gamma-Y2Si2O7 (P21/c), B substituting for Si, 1 in 8 by GGA-PBEsol (remark: doubtful: the cell isn't fully relaxed) -> substitutional energy 4.22 eV